compound	space group	method	remark	result
HfVN2	I4_1/amd, #141	DFT-PBEsol	not the ground state	density of states within about 0.2 eV of the Fermi level 0.712 states/eV per atom; spin polarisation near the Fermi level 41.40 %; largest spin moment on one atom 0.811 μB
TaRh	P4/mmm, #123	DFT-HSE06	-	density of states within about 0.2 eV of the Fermi level 0.634 states/eV per atom; mean Fermi velocity 7.352 10⁵ m/s; shear modulus (Hill average) 91.10 GPa; Young's modulus (Hill average) 245.0 GPa; elastic constant C11 404.6 GPa; elastic constant C12 178.8 GPa
Hf2TiAg	P4/mmm	r2SCAN-L	-	density of states within about 0.2 eV of the Fermi level 0.919 states/eV per atom; mean Fermi velocity 2.484 10⁵ m/s
ZrCu3S4	I-42m, #121	DFT-PBEsol	-	density of states within about 0.2 eV of the Fermi level 1.073 states/eV per atom; elastic constant C11 85.57 GPa; elastic constant C12 89.69 GPa; elastic constant C13 84.47 GPa; elastic constant C33 92.88 GPa; elastic constant C44 -2.99 GPa